{"compound": "Be", "space_group": "P6_3/mmc, #194", "system": "-1.2% strain applied along the [0001] axis", "method": "MACE-MPA-0 (machine-learned potential)", "strain energy Es [meV atom⁻¹]": 1.126, "uniaxial stress (tension positive) [GPa]": -3.941}
{"compound": "B2 AgMg", "space_group": "Pm-3m, #221", "system": "(110)-plane biaxial strain: +1.6%", "method": "PBEsol", "remark": "doubtful", "strain energy Es [meV atom⁻¹]": 3.930}